Task: estimate the r2SCAN result for the Mg-C pair (MgSi–CO) in α-quartz SiO<sub>2</sub> in P3<sub>2</sub>21 (charge 0, C1 symmetry, atom: the defect's C, with 1 O and 1 Si as neighbours) (remark: the ground state's spin is unsure).
Answer: O-C-Si angle 143 degrees